Simulation summary

crystal; space group; method; remark; result
Ge₂IrY; Immm; r2SCAN meta-GGA; -; "relative change in cell parameter a (%) for a relative volume change of 1% 0.35; Δb/b (%) per 1% ΔV/V 0.30; axial strain ε_c (%) at a volume strain of 1% 0.35"
HNaO; P2₁/m; r2SCAN+rVV10; -; "relative change in cell parameter a (%) for a relative volume change of 1% 0.29; Δb/b (%) per 1% ΔV/V -0.11; axial strain ε_c (%) at a volume strain of 1% 0.90"
BiIn₂Sb; I-42d; r2SCAN+rVV10; -; "relative change in cell parameter a (%) for a relative volume change of 1% 0.34; axial strain ε_c (%) at a volume strain of 1% 0.33"
C₃N₂Zr₆; C2/m; r2SCAN meta-GGA; -; "relative change in cell parameter a (%) for a relative volume change of 1% 0.33; Δb/b (%) per 1% ΔV/V 0.33; axial strain ε_c (%) at a volume strain of 1% 0.34"
Te₄Zr₅; I4/m; r2SCAN meta-GGA; -; "relative change in cell parameter a (%) for a relative volume change of 1% 0.34; axial strain ε_c (%) at a volume strain of 1% 0.33"
Rh₂Si; Pnma; r2SCAN meta-GGA; -; "relative change in cell parameter a (%) for a relative volume change of 1% 0.71; Δb/b (%) per 1% ΔV/V 0.22; axial strain ε_c (%) at a volume strain of 1% 0.07"
topaz (Al₂F₂O₄Si); -; r2SCAN meta-GGA; -; "relative change in cell parameter a (%) for a relative volume change of 1% 0.25; Δb/b (%) per 1% ΔV/V 0.38; axial strain ε_c (%) at a volume strain of 1% 0.36"
SrPd2P2; I4/mmm; r2SCAN meta-GGA; -; "relative change in cell parameter a (%) for a relative volume change of 1% 0.37; axial strain ε_c (%) at a volume strain of 1% 0.26"
hcp Al; P63/mmc; r2SCAN meta-GGA; -; "relative change in cell parameter a (%) for a relative volume change of 1% 0.33; axial strain ε_c (%) at a volume strain of 1% 0.34"
LaMoO4; C2/c; r2SCAN+U; -; "relative change in cell parameter a (%) for a relative volume change of 1% 0.38; Δb/b (%) per 1% ΔV/V 0.46; axial strain ε_c (%) at a volume strain of 1% 0.30"
AlMnO₅Sr₂; Ima2; r2SCAN+U; -; "relative change in cell parameter a (%) for a relative volume change of 1% 0.45; Δb/b (%) per 1% ΔV/V 0.29; axial strain ε_c (%) at a volume strain of 1% 0.27"
Ni₄P₂Zr; P4₂/mnm; r2SCAN meta-GGA; -; "relative change in cell parameter a (%) for a relative volume change of 1% 0.37; axial strain ε_c (%) at a volume strain of 1% 0.27"
Y2PtSi3; P6/mmm; r2SCAN meta-GGA; -; "relative change in cell parameter a (%) for a relative volume change of 1% 0.23; axial strain ε_c (%) at a volume strain of 1% 0.54"
La₆MoO₁₂; R-3; r2SCAN meta-GGA; -; "relative change in cell parameter a (%) for a relative volume change of 1% 0.33; axial strain ε_c (%) at a volume strain of 1% 0.35"
O₇Si₂SrTi; Cmcm; r2SCAN meta-GGA; -; "relative change in cell parameter a (%) for a relative volume change of 1% 0.23; Δb/b (%) per 1% ΔV/V 0.57; axial strain ε_c (%) at a volume strain of 1% 0.19"
Mn3Ge; Pmmn; r2SCAN meta-GGA; -; "relative change in cell parameter a (%) for a relative volume change of 1% 0.31; Δb/b (%) per 1% ΔV/V 0.35; axial strain ε_c (%) at a volume strain of 1% 0.34"
θ-Al₂O₃; C2/m; r2SCAN meta-GGA; -; "relative change in cell parameter a (%) for a relative volume change of 1% 0.42; Δb/b (%) per 1% ΔV/V 0.31; axial strain ε_c (%) at a volume strain of 1% 0.27"
AlNiZr; P-62m; r2SCAN meta-GGA; -; "relative change in cell parameter a (%) for a relative volume change of 1% 0.33; axial strain ε_c (%) at a volume strain of 1% 0.34"
Al₂Ba₃Si₂; Immm; r2SCAN meta-GGA; -; "relative change in cell parameter a (%) for a relative volume change of 1% 0.27; Δb/b (%) per 1% ΔV/V 0.36; axial strain ε_c (%) at a volume strain of 1% 0.37"
β-Ta; P4₂/mnm; r2SCAN meta-GGA; In frozen waves, with the same functional and other k-points, the mode nearest to the one at 9i cm⁻¹ lies at 5, so that frequency is doubtful; "relative change in cell parameter a (%) for a relative volume change of 1% 0.35; axial strain ε_c (%) at a volume strain of 1% 0.30"
NiTaTe₅; Cmcm; r2SCAN+rVV10; -; "relative change in cell parameter a (%) for a relative volume change of 1% 0.18; Δb/b (%) per 1% ΔV/V 0.73; axial strain ε_c (%) at a volume strain of 1% 0.09"
BaGe₂O₅; Cmce; r2SCAN meta-GGA; -; "relative change in cell parameter a (%) for a relative volume change of 1% 0.18; Δb/b (%) per 1% ΔV/V 0.23; axial strain ε_c (%) at a volume strain of 1% 0.59"
B₂FLaO₄; Pbca; r2SCAN meta-GGA; -; "relative change in cell parameter a (%) for a relative volume change of 1% 0.52; Δb/b (%) per 1% ΔV/V 0.22; axial strain ε_c (%) at a volume strain of 1% 0.25"
YRh5; P6/mmm; r2SCAN meta-GGA; -; "relative change in cell parameter a (%) for a relative volume change of 1% 0.37; axial strain ε_c (%) at a volume strain of 1% 0.26"
Pt3Al; I4/mcm; r2SCAN meta-GGA; -; "relative change in cell parameter a (%) for a relative volume change of 1% 0.33; axial strain ε_c (%) at a volume strain of 1% 0.33"
HgNd₂O₄; C2/m; r2SCAN meta-GGA; -; "relative change in cell parameter a (%) for a relative volume change of 1% 0.26; Δb/b (%) per 1% ΔV/V 0.41; axial strain ε_c (%) at a volume strain of 1% 0.12"
OSiY; R-3m; r2SCAN meta-GGA; -; "relative change in cell parameter a (%) for a relative volume change of 1% 0.30; axial strain ε_c (%) at a volume strain of 1% 0.40"
CaGe₂Rh₂; I4/mmm; r2SCAN meta-GGA; -; "relative change in cell parameter a (%) for a relative volume change of 1% 0.28; axial strain ε_c (%) at a volume strain of 1% 0.44"
rhombohedral BiFeO3; R3c; r2SCAN+U; -; "relative change in cell parameter a (%) for a relative volume change of 1% 0.23; axial strain ε_c (%) at a volume strain of 1% 0.53"
BaGd₂O₄; Pnma; r2SCAN meta-GGA; -; "relative change in cell parameter a (%) for a relative volume change of 1% 0.44; Δb/b (%) per 1% ΔV/V 0.23; axial strain ε_c (%) at a volume strain of 1% 0.33"
AlF3; P4/mbm; r2SCAN meta-GGA; -; "relative change in cell parameter a (%) for a relative volume change of 1% 0.35; axial strain ε_c (%) at a volume strain of 1% 0.30"
alpha-PtZr; -; r2SCAN meta-GGA; -; "relative change in cell parameter a (%) for a relative volume change of 1% 0.52; Δb/b (%) per 1% ΔV/V 0.32; axial strain ε_c (%) at a volume strain of 1% 0.16"